Simulation summary

| formula | symmetry | case | functional | remark | result |
|---|---|---|---|---|---|
| intermetallic BaAg2Bi2 | No. 2 | substitutional lead impurity at the silver site (Pb_Ag) (6-fold site), 1 out of 12 | r2SCAN+rVV10+SOC | - | DOS near EF (about ±0.4 eV) 0.291 states/eV per atom |
| Ti5Si4 (titanium silicide) | No. 92 | substitutional zirconium impurity at the titanium site (Zr_Ti) (14-fold site), 1 out of 20 | r2SCAN | - | DOS near EF (about ±0.4 eV) 0.594 states/eV per atom |
| intermetallic Ti2Ir3Rh3 | No. 187 | - | BLYP | - | DOS near EF (about ±0.4 eV) 0.825 states/eV per atom |
| intermetallic Mg4CuGa | No. 15 | - | r2SCAN+SOC | - | DOS near EF (about ±0.4 eV) 0.350 states/eV per atom |
| intermetallic Y3ScPt4Ag4 | No. 8 | - | PBEsol | - | DOS near EF (about ±0.4 eV) 0.488 states/eV per atom; enthalpy of mixing ΔH_mix from the Cmcm end members YPtAg and ScPtAg 10.30 meV per atom |
| intermetallic TiZnIn2 | No. 123 | substitutional cadmium impurity at the zinc site (Cd_Zn), 1 out of 8 | r2SCAN+SOC | - | DOS near EF (about ±0.4 eV) 0.372 states/eV per atom |
| intermetallic Mn2FeAl | No. 216 | neutral manganese-on-iron antisite defect (Mn_Fe), 32-atom supercell | PBEsol | doubtful | DOS near EF (about ±0.4 eV) 1.013 states/eV per atom; spin polarization ratio near the Fermi energy 72.29 % |
| NbSn3S7Se | P3m1 | - | r2SCAN+D3(BJ) | - | DOS near EF (about ±0.4 eV) 0.186 states/eV per atom |